Simulation summary

| Crystal | Symmetry | Case | Functional | E_vac − E_CBM [eV] |
|---|---|---|---|---|
| Ba1 Bi2 Ca1 Zn1 | Cmc21, orthorhombic | (100) surface, 7.1 Å film | DFT-LDA | 3.09 |
| CsRb2MgBr5 | Immm | (100) surface, 5.2 Å film | DFT-LDA | 1.45 |
| Mo3 Rb1 Se3 | P63/m, hexagonal | (0001) surface, 4.5 Å film | DFT-LDA | 4.47 |
| Ba2 Se3 | P-1, triclinic | (010) surface, 14.7 Å film | r2SCAN meta-GGA | 1.81 |